First-principles data

We ran DFT (r2SCAN) on Al2MgPt2 (#164) and found that its volume per atom is 17 Å³ per atom. When B8BaS16Sr3 (#16) is calculated with DFT (r2SCAN), the volume per atom is 20 Å³ per atom. When Li2BiSbO6 (P2221) is calculated with DFT (r2SCAN), the volume per atom is 12 Å³ per atom. When AuLi11Mo6O24 (#1) is calculated with hybrid DFT (HSE06), the volume per atom is 14 Å³ per atom. We ran DFT (r2SCAN) on Co2Fe3Mn3Zr4 (#38) and found that its volume per atom is 15 Å³ per atom. We ran r²SCAN+rVV10 on Br4CdSn (#12) and found that its volume per atom is 31 Å³ per atom. We ran DFT (r2SCAN) on TlVO3 (P21/m) and found that its volume per atom is 16 Å³ per atom. We ran DFT (r2SCAN) on PdSbO4 (P21212) and found that its volume per atom is 11 Å³ per atom. We ran HSE06+D3 on BaMo2O5F4 (P21) and found that its volume per atom is 15 Å³ per atom. When F4GaTl (#140) is calculated with DFT (r2SCAN), the volume per atom is 15 Å³ per atom. We ran DFT (r2SCAN) on NaLa6Hf10Se6S20 (C2/m) and found that its volume per atom is 24 Å³ per atom. When BeCo2Si (#225) is calculated with DFT (PBEsol), the volume per atom is 9 Å³ per atom.